Calculated properties

Task: estimate the r2SCAN ΔSCF on r2SCAN+rVV10 geometries result for a C atom (bonded to H and 2 C; one of 5 alike) of intact adsorbed aniline on adsorbate-free Al (111) facet (0.91 nm⁻² coverage) (remark: not checked against measurements).
Answer: core-level C 1s binding-energy shift (relative to C bonded to H and 2 C in gaseous aniline, 1.39 and 1.39 Å from its heavy neighbours, after adding the adsorbate-free surface's work function) -1.17 eV, initial-state part of the C 1s shift (relative to C bonded to H and 2 C in gaseous aniline, 1.39 and 1.39 Å from its heavy neighbours, after adding the adsorbate-free surface's work function) 1.27 eV and final-state (screening) part of the C 1s shift (relative to C bonded to H and 2 C in gaseous aniline, 1.39 and 1.39 Å from its heavy neighbours, after adding the adsorbate-free surface's work function) -2.44 eV

Q: What does RPBE give for a rhodium adatom on molybdenum (110) (remark: the same calculation in r2SCAN+rVV10 missed its lab check on barriers)?
A: The hopping diffusion barrier in the easiest direction is 0.599 eV.

Task: estimate the optB88-vdW//r2SCAN+rVV10 result for the reaction O-H* + MoOF4 → O-MoOF3* + HF on Cu₂O(100) with 5.6×10¹⁴ cm⁻² bridging OH (copper native oxide model) (lateral cell area: 1.43 nm²) (remark: r2SCAN+rVV10 missed its lab check on barriers; a lower path may exist).
Answer: transition-state energy (relative to the separated reactants) -0.75 eV

Q: What does PBE0-D3(BJ)/SMD//B3LYP-D4 with 12 explicit outer waters give for the conversion of [Cu(H₂O)₄]⁺ plus C₂H₃N₃ to [Cu(C₂H₃N₃)(H₂O)₂]⁺ plus 2 H₂O in aqueous medium (ligand, in any protonation state: 1,2,3-triazole) (remark: the same calculation in ωB97M-V/SMD missed its lab check; the method's mean absolute error on like measurements is 2.2 log units)?
A: The log10 of the binding constant at 25 °C is 5.2.

Q: What does rev-vdW-DF2//r2SCAN+rVV10 give for the etch step *HfF4 + HCl(g) → *HfF4-Cl + H (on 1 O) (HCl splitting its H-Cl bond) on non-crystalline HfO₂ with 6.7 F atoms per square nanometre (Hf site, CN = 7, starting bonds (Å): O 1.96/2.03/2.03, F 2.16/2.18/2.25/2.43, cell 1.19 nm²) (remark: not checked against measurements; one patch of a glass that a learned potential made; one site of one small amorphous model; the surface is metastable, as it has a lower form)?
A: The adsorption energy before reaction (negative if bound) is -0.58 eV.

Task: estimate the HSE06 result for a carbon-on-silicon substitution complexed with a phosphorus-on-silicon substitution in low quartz (SiO₂) (charge 0, spin 1/2, about C1 symmetry, nucleus: P with 4 O at 1.45 to 1.58 Å, part of the defect, 4.01 Å from the atom with the most spin) (remark: this charge is never the stable one; the isotropic part lacks core polarization).
Answer: principal ³¹P hyperfine value (smallest in size) 0.74 MHz, principal ³¹P hyperfine value (middle in size) 0.80 MHz and principal ³¹P hyperfine value (largest in size) 1.97 MHz

Task: estimate the RPBE result for O_i at the NiSi₂(111)/3C-SiC(111) CSL interface (both surfaces Si-terminated) (area per solute 1.13 nm², supercell with 9:13 surface cells, rotation angle 13.9°, in-plane strains in SiC of 2.9% and 2.9%) (remark: not checked against measurements; an idealized interface, with no sites tried inside the SiC).
Answer: segregation energy from an interstitial site in bulk NiSi2 (negative if bound) (most stable site) -2.09 eV

Task: estimate the r2SCAN+rVV10 result for Mg-doped tetragonal (P42/nmc) ZrO₂ with Mg on 6.25% of cation sites and compensating vacancies on 3.12% of O sites (-2% biaxial strain relative to the polar phase's (111) plane, lowest-energy orientation for this phase, one Zr₃₀Mg₂O₆₂ SQS cell).
Answer: effective coordination number of Mg 5.1, mean bond length of Mg 2.073 Å, effective coordination number of Zr 6.7, mean bond length of Zr 2.150 Å, effective coordination number of O 3.4 and mean bond length of O 2.147 Å

Q: What does ωB97M-V/C-PCM//B3LYP-D4 with no outer waters give for the aqueous half-reaction [MoF3(OH)2(H2O)]⁻ + H⁺ + e⁻ ⇌ [MoF3(OH)(H2O)2]⁻ (remark: the same calculation in ωB97M-V/SMD missed its lab check)?
A: The standard reduction potential vs SHE is -0.47 V.

Q: What does r2SCAN give for wurtzite-type Al₀.₆₇Sc₀.₃₃N with boron substituted on 16.7% of the cation sites ((0001) film, -1% epitaxial strain, one Al₂₄Sc₁₆B₈N₄₈ SQS supercell, single-domain state) (remark: not checked against measurements)?
A: The elastic constant C11 is 299 GPa, the elastic constant C12 is 159 GPa, the elastic constant C13 is 124 GPa, the elastic constant C33 is 228 GPa and the elastic constant C44 is 90 GPa.

Q: What does rev-vdW-DF2 give for the reaction H₂O* + Cl* → HCl* + OH* on the Co(0001) surface?
A: The O-H distance in the transition state (breaking bond) is 2.09 Å, the H-Cl distance in the transition state (forming bond) is 1.31 Å, the magnitude of the transition state's imaginary frequency (rigid slab) is 216 cm-1, the net Bader charge on the adsorbate in the transition state is -0.61 e and the zero-point correction to the forward barrier is -0.13 eV.

Task: estimate the PBEsol result for perovskite BaTiO3 with 6 Ca for Ba in 8 formula units (one quasi-random cell, stress-free) (remark: not checked against measurements; the perovskite cell's tilts and polarity may come from its cation order).
Answer: energy relative to 0.25 perovskite BaTiO3 + 0.75 perovskite CaTiO3 109.2 meV per formula unit